Calculated properties

With B3LYP-D4/C-PCM with no outer waters, we obtain for [Ti(SO₄)(H₂O)₅]⁺ in aqueous solution (octahedral, doublet, ligand bound by 1 sulfuryl O; ligand, in any protonation state: sulfate) a bond length from Ti to the ligand's sulfuryl O of 1.899 Å, a shortest bond length from Ti to water of 2.068 Å and a longest bond length from Ti to water of 2.139 Å.